DFT results

crystal; space group; theory; result
TmTaB4 (041); Pbam, orthorhombic; r²SCAN; workfunction 4.00 eV
wurtz-stannite Cu2MgSiSe4; -; HSE06; "lattice thermal conductivity κa at 300 K (Boltzmann transport, HSE06 hybrid functional) 3.57 W m⁻¹ K⁻¹; κL along b at 300 K (BTE, HSE06) 2.80 W m⁻¹ K⁻¹; HSE06 κph(300 K) along the crystallographic c axis from the Peierls–Boltzmann equation 3.45 W m⁻¹ K⁻¹; phonon mean free path at 50% cumulative lattice thermal conductivity at 300 K (BTE, HSE06) 124.1 nm; directionally averaged lattice thermal conductivity κL of the isotopically pure crystal at 300 K from the HSE06 phonon BTE 3.34 W m⁻¹ K⁻¹; HSE06-BTE ratio of four-phonon to total scattering for heat-conducting modes at T = 300 K 14.9 %"
LiGdCuTe4; P4/nmm, tetragonal; r²SCAN; formation energy -0.84 eV/atom
AlSb2Te; P4/mmm; r2SCAN+rVV10; volume per atom 27.1 A^3/atom